{"formula": "AgAu₂TaTe₄", "sg": "Pma2", "xc": "r2SCAN+rVV10", "volumetric mass density [g/cm^3]": 8.07, "decomposition energy ΔEd (compound minus competing phases) [meV per atom]": 9, "cohesive energy of the solid [eV/atom]": 3.80}
{"formula": "ZrBi₃", "sg": "I4/mcm", "xc": "r2SCAN+D4", "remark": "the magnetic order is undecided", "highest magnetic moment on any atom [μB]": 0.23, "saturation magnetization [T]": 0.03, "abs((N_↑ − N_↓)/(N_↑ + N_↓)) at EF [%]": 5, "ferromagnetic stabilization energy relative to the lowest competing magnetic order [meV per magnetic atom]": 1}
{"formula": "Al2TeSe2", "sg": "Cc", "case": "(010) surface", "xc": "r2SCAN+rVV10", "ionisation energy [eV]": 5.80}
{"formula": "Ga3Al4SbAs6", "sg": "Imm2", "case": "(110) surface", "xc": "r2SCAN", "surface energy γ [J m-2]": 0.89}